Simulation summary

With HSE06, we obtain for Sn2GeSi2C (Cm, no. 8) a formation energy referenced to the Imm2 phases of Ge3Si2C and Sn3Si2C of 101.2 meV per atom. With HSE06, we obtain for SnGe2Si2C (P1, no. 1) a formation energy referenced to the Imm2 phases of Ge3Si2C and Sn3Si2C of -4.174 meV per atom.